Simulation summary

At the r²SCAN level, Co₂Pd₂Ni₃ (R3m, rhombohedral) shows a density of states N(E) averaged over approximately EF ± 0.2 eV of 1.076 states/eV per atom, an electron spin polarization in an energy window around EF of -70.29 % and a maximum site-projected spin moment of 2.024 μ_B.

At the LDA level, AgSn (Pm-3m) shows a density of states N(E) averaged over approximately EF ± 0.2 eV of 0.351 states/eV per atom and a mean Fermi speed of 12.23 10⁵ m/s.

According to PBEsol, MnRhCoSi (F-43m, cubic) (-3% biaxial strain in the (001) plane) has a density of states N(E) averaged over approximately EF ± 0.2 eV of 0.533 states/eV per atom, a mean Fermi speed of 3.442 10⁵ m/s, an electron spin polarization in an energy window around EF of 1.91 %, a maximum site-projected spin moment of 3.243 μ_B, a magnetocrystalline anisotropy energy (positive for an easy axis) of 0.144 meV per atom and a uniaxial magnetocrystalline anisotropy constant Ku (positive for easy axis) of 1.954 MJ/m³.

At the r²SCAN-L level, Co₆PdRu (Pmm2, orthorhombic) shows a density of states N(E) averaged over approximately EF ± 0.2 eV of 1.002 states/eV per atom, an electron spin polarization in an energy window around EF of -46.61 % and a maximum site-projected spin moment of 1.817 μ_B.

At the vdW-DF-cx level, Ba₃ZnAlSn₂ (Imm2, orthorhombic) shows a density of states N(E) averaged over approximately EF ± 0.2 eV of 0.629 states/eV per atom.

At the r²SCAN level, uranium disilicide (USi₂) (P6/mmm, hexagonal) (remark: doubtful: the cell's symmetry or starting geometry may have kept it from a lower structure) shows a density of states N(E) averaged over approximately EF ± 0.2 eV of 0.870 states/eV per atom and a mean Fermi speed of 3.626 10⁵ m/s.

At the PBEsol level, TiCo4Al3 (I4/mmm) shows a density of states N(E) averaged over approximately EF ± 0.2 eV of 0.657 states/eV per atom, an electron spin polarization in an energy window around EF of 39.83 % and a maximum site-projected spin moment of 0.249 μ_B.

According to r²SCAN, CrNi₃Se₂S₂ (Cmm2, orthorhombic) has a density of states N(E) averaged over approximately EF ± 0.2 eV of 1.012 states/eV per atom.